monoclinic hafnium oxide, N incorporated on the O sublattice adjacent to N incorporated on the O sublattice, on the O site with 3 Hf neighbours at a mean 2.08 Å and the O site with 3 Hf neighbours at a mean 2.08 Å, net spin 2 μB at charge +2 and 1 μB at charge +1; HSE (remark: the spin is unsure); E(2+/+) - E_VBM: 2.52 eV; E_CBM - E(2+/+): 3.20 eV
TiSi in Pnma, randomly placed Si vacancies, 12.0 per 100 lattice sites, or 24% of the Si sites, begun with parallel moments, atoms at rest, averaged over directions; r2SCAN + Kubo-Greenwood on PBEsol geometries (remark: may be somewhat high, as the method gives the perfect crystal a resistivity too; the host has few or slow carriers, so it may be off severalfold; some moments ended antiparallel, which may not be the lowest order; the lattice partly rebuilt itself on relaxing; a cell changed shape, which a film might not allow; not fully relaxed; this functional tends to overestimate metals' moments; relaxed without spin); single-spin-channel residual resistivity ρ0 (spin parallel to the initial magnetisation): 380 μΩ·cm; spin-resolved residual resistivity for spin opposite to the starting magnetization: 400 μΩ·cm
beta-silicon nitride, Se incorporated on the N sublattice, charge +2, spin 1/2, on the N site with 3 Si at a mean 1.73 Å, about C3h symmetry, nucleus: Se with 3 Si at 2.25 Å, part of the defect and with the most spin; HSE; Voronoi spin population of the atom: 0.531 electrons; s-orbital spin population in the atom's PAW sphere: 0.012 electrons; p-orbital spin population in the atom's PAW sphere: 0.396 electrons; d-orbital spin population in the atom's PAW sphere: -0.002 electrons
Si(NH₂)(OH)₂-NHSiH₃ + 2 HF reaction in water (Si–N cleavage, silicon nitride cluster model), 3 further explicit waters, etchant at 1 mol/L, its parts already together, associative path; LC-ωPBE-D3(BJ)/SMD//B3LYP-D4 (remark: this method missed its lab check; no saddle was found, so a constrained structure stands in for it); G(TS3, Si-N breaking) − ΣG(isolated reactants) at 25 °C: -20.9 kJ/mol
sinoite (disilicon dinitride oxide), Ge incorporated on the Si sublattice, net spin 0 μB at charge 0 and 1 μB at charge -1; DD-r2SCAN (remark: one charge is never the lowest (negative U)); offset ΔQ of the potential energy curve minima for charge states 0 and -1: 3.83 amu^½ Å; maximum displacement of any atom between the q = 0 and q = -1 geometries: 0.58 Å
pristine InP(110), N atom (bonded to 2 C and Hf; one of 2 alike) of intact adsorbed Hf(NMe2)4, coverage 0.68 per nm²; r2SCAN ΔSCF on r2SCAN+rVV10 geometries (remark: its lab check passed, but had no case like this); binding energy Eb of the nitrogen 1s level with respect to the vacuum level of the surface without adsorbates (calibrated to one measured line): 402.90 eV
proton-transfer transition state of the gas-phase ligand exchange HfCl₄ + HN(CH₃)₂ → Hf(N(CH₃)₂)Cl₃ + HCl, singlet path; ωB97X-D3(BJ); incipient H–Cl bond distance: 1.31 Å; Mayer bond order of the developing hydrogen–chlorine bond: 0.90
wet-chemical oxidation of the Ge-Si bond in SiGe (GeH₃-SiH₃ cluster) by F⁻-containing aqueous H₂O₂, 3 further explicit waters, etchant at 1 mol/L, its parts already together, multistep oxidation; LC-ωPBE-D3(BJ)/SMD//B3LYP-D4 (remark: this method missed its lab check); Gibbs free energy of the product complex relative to the separated reactants at 25 °C: -393.9 kJ/mol
Pr-substituted polar orthorhombic Hf₀.₅Zr₀.₅O₂ with Pr on 18.8% of cation sites and 4.69% of the O sites vacant to compensate it, stress-free, one quasi-random Hf13Zr13Pr6O61 cell, single domain, axis 1 the long one and 3 along the polarization as counted from fluorite; r²SCAN (remark: not checked against measurements; the polar phase is strongly distorted); stiffness tensor element c11: 310 GPa; stiffness tensor element c22: 360 GPa; stiffness tensor element c33: 357 GPa; stiffness tensor element c23: 122 GPa; stiffness tensor element c13: 101 GPa; stiffness tensor element c12: 117 GPa
an O vacancy in amorphous In-Ga-Zn oxide (In:Ga:Zn = 2:1:3), Fermi level at the conduction band minimum, against ½O2; HSE (remark: a learned potential made the glass; not checked against measurements); standard deviation of the site-dependent formation energy for the charge state q = +2: 0.77 eV
V_In near the Al₂O₃/In-terminated InP(001) interface, 3.5 Å into the InP from interface 1, the upper cation-terminated (001) face of InP against Al2O3, at a site bonded to 4 P, Fermi level at the VBM of InP, against tetragonal In; r²SCAN (remark: one site in one model; includes a wider rearrangement of the stack; not checked against measurements); formation energy of the defect with charge q = -1: 3.77 eV
amorphous oxide of In and Zn in the atomic ratio 5:1, In atom (neighbours O at 2.03, 2.08, 2.10, 2.13 and 2.23 Å; nearest metal In at 3.26 Å; 2.76 Å from the defect) at interstitial H (charge 0; as H on metal; nearest metals Zn at 1.8 Å, In at 2.2 Å, In at 2.8 Å, In at 3.0 Å and Zn at 3.1 Å); r²SCAN (remark: a learned potential made the glass; the structure isn't a minimum in HSE06; this form is never the stable one in HSE06); s-orbital spin population in the atom's PAW sphere: -0.002 electrons; p-orbital spin population in the atom's PAW sphere: -0.002 electrons; d-orbital spin population in the atom's PAW sphere: 0.001 electrons
cleavage of the Si–Ge bond by aqueous F⁻ in the Si(GeH₃)(OH)₂-GeH₃ cluster model of SiGe, no further explicit waters, etchant at 1 mol/L, associative path; DLPNO-CCSD(T)/CBS//B3LYP-D4 plus ωB97M-V/SMD solvation (remark: this method missed its lab check; with so few waters the separated reactants lie too high, so the etchant seems too reactive); G_rel of the reactant complex (RC) at 25 °C, with the infinitely separated reactants set to zero: -40.6 kJ/mol; Gibbs free energy of the first transition state (Si-F bond formation) relative to the separated reactants at 25 °C: -18.7 kJ/mol; relative free energy ΔG of the adduct IM1 at 25 °C (separated reactants taken as zero): -61.0 kJ/mol; ΔG(separated reactants → Int2) at 25 °C, with the bond cleaved and a new substituent on the central atom: -78.7 kJ/mol; G_rel of the 3rd TS (H transfer, T = 25 °C, zero at separated reactants): -61.3 kJ/mol; Gibbs free energy of the product complex relative to the separated reactants at 25 °C: -132.3 kJ/mol
α-cristobalite SiO₂(101) terminated by 4.9 non-geminal single silanol groups per nm², reaction O-Co(iPr-amd)* + HCOOH → O-Co(O2CH)* + HiPr-amd (co-reactant's ligand exchange; following O-H* + Co(iPr-amd)2 → O-Co(iPr-amd)* + HiPr-amd; the grafted Co is bonded to one O and one OH of the surface; iPr-amd = N,N'-diisopropylacetamidinato), 1.63 nm² cell; r2SCAN+rVV10 (remark: not checked against measurements; the reference surface isn't in its lowest form; the reference surface relaxed to a lower form); adsorption energy before reaction (negative if bound): -0.75 eV; reaction energy from separated reactants to separated products: 0.26 eV; reaction energy for the lowest-energy site found, between separated reactants and separated products: 0.04 eV; energy of the adsorbed products relative to the separated reactants, before desorption: -1.48 eV; desorption energy of the gaseous product: 1.74 eV
non-crystalline In–Ga–Zn oxide with [In]:[Ga]:[Zn] = 1:3:2, O atom (bonded to 1 In, 1 Ga and 2 Zn; 3.33 Å from the defect) at an O vacancy (charge 0; the missing O was bonded to 2 Ga and 1 Zn; nearest metals Ga at 1.5 Å, Ga at 1.5 Å, Zn at 2.0 Å, Ga at 2.9 Å and Zn at 3.5 Å); r²SCAN (remark: such values missed their lab check; a learned potential made the glass); ¹⁷O C_Q: 3.30 MHz; EFG tensor asymmetry: 0.69
RuSi in Pm-3m, under a constant hydrostatic pressure of 4 GPa, in shear on (110) along [001], other stresses relaxed, stress and strain counted from the hydrostatic state; r²SCAN; normal strain εn across the shear plane at γ = 1.4%: 0.0 %; normal strain εn across the shear plane at γ = 3.5%: 0.0 %; normal strain εn across the shear plane at γ = 7%: 0.3 %; normal strain εn across the shear plane at γ = 10.5%: 1.0 %
ZrSi2 in Cmcm, Sn migration by the interstitial mechanism, axes c < a < b; optB86b-vdW on r2SCAN geometries (remark: not checked against measurements); in-plane migration barrier, (010) plane: 1.99 eV; Em (3D): 2.77 eV; dissolution energy of Sn at the rate-limiting saddle point (reference: bulk tin): 5.91 eV
baddeleyite (zirconia), F at an interstitial site adjacent to Ge incorporated on the Zr sublattice, charge 0, spin 1/2, about C1 symmetry, nucleus: Zr with 7 O at 2.08 to 2.36 Å and 1 F at 2.15 Å, 2.21 Å from the atom with the most spin; r2SCAN on HSE06 geometries (remark: a lower, rearranged state exists; the isotropic part is numerically unsure by about 3 MHz; the isotropic part lacks core polarization; in a test radical the isotropic part was over 25% off the all-electron value); ⁹¹Zr isotropic hyperfine coupling constant: 11.4 MHz
bare C54-phase TiSi₂(001), surface Ti atom (bonded to 6 Si, and to O of the adsorbate; level with the adsorbate-free surface's top heavy atom) beside reacted SOCl2 (split into S (on Si and Ti), O (on Si and Ti) and 2 × Cl (on Ti)), coverage 0.64 per nm²; r2SCAN ΔSCF on r2SCAN+rVV10 geometries (remark: its lab check passed, but had no case like this; the thin slab distorts; the surface is metastable, as it has a lower form; its calibration, in a metal, may not carry over; other products may be lower); Ti 2p3/2 binding energy (referenced to the Fermi level, calibrated to one measured line): 454.17 eV
cleavage of hydrogen from surface-bound C₂H₅, with CH₃CH and H both staying adsorbed, on Ni₂Al₃(10-11) terminated by aluminum; harmonic transition-state theory on rev-vdW-DF2 (remark: this method missed its lab check on barriers); log10 of the rate constant of the forward reaction in s⁻¹ at 200 °C: -1.6; log10 of the rate constant of the forward reaction in s⁻¹ at 300 °C: 0.9; log10 of the rate constant of the forward reaction in s⁻¹ at 400 °C: 2.6; base-10 logarithm of the per-site reverse rate constant in s⁻¹ at 300 °C and unit coverages: 0.4
c-Ge (Fd-3m) at a substitutional V doping level of 3.4×10²⁰ cm⁻³ (atomic fraction 0.781%), periodic array of neutral dopants, at the undoped r2SCAN lattice, no spin-orbit coupling, conduction band edge taken at L; r²SCAN (remark: the same calculation in HSE06 missed its lab check; the band edge that is followed isn't the host's outermost in this method); theoretical carrier-induced bandgap shift at matched hole density (undoped host, uniform neutralising background): 0.004 eV
monoclinic (P21/c) ZrO2 with Ge on 6.25% of the cation sites and Sn on 6.25% of the cation sites, stress-free, one quasi-random Zr28Ge2Sn2O64 cell; HSE06 on r2SCAN+rVV10 geometries (remark: not checked against measurements); total energy relative to the ferroelectric orthorhombic phase (Pca21): -45.3 meV per formula unit
Ni3Si in Pm-3m, Pd migration by the vacancy mechanism, on Ni's site, paired with a vacancy of Ni; optB86b-vdW on r2SCAN geometries (remark: the same calculation in r2SCAN missed its lab check; an upper bound); activation energy for diffusion with a frozen-in vacancy concentration: 0.93 eV
gas-phase dissociation Hdmap⁺ → dmap⁺ (rearranged) + H, parent molecule: 1-dimethylamino-2-propanol, dmap: 1-dimethylamino-2-propoxyl radical; ωB97M-V//ωB97X-D3(BJ) (remark: not checked against measurements); 0 K dissociation energy: 1.20 eV